Simulation summary

r2SCAN run on Nb1 Si2 [P6222], H interstitial migration, at the highest saddle for diffusion along [001], H next to 2 Si and 1 Nb finished: vibrational energy ħω of H in the fixed host (lower of two modes across the path) = 169 meV, vibrational energy ħω of H in the fixed host (higher of two modes across the path) = 209 meV
r2SCAN run on N2 Ta1 Ti1 [I41/amd], H bound to the N vacancy, H next to 3 Ti and 3 Ta (remark: the real crystal is probably full of vacancies, unlike this ideal one) finished: vibrational energy ħω of H in the fixed host (lowest of three modes) = 104 meV, vibrational energy ħω of H in the fixed host (middle of three modes) = 119 meV, vibrational energy ħω of H in the fixed host (highest of three modes) = 141 meV
r2SCAN run on Ni1 Si2 [Fm-3m], H interstitial, most stable site, H next to 8 Si and 6 Ni finished: vibrational energy ħω of H in the fixed host (lowest of three modes) = 93 meV, vibrational energy ħω of H in the fixed host (middle of three modes) = 93 meV, vibrational energy ħω of H in the fixed host (highest of three modes) = 93 meV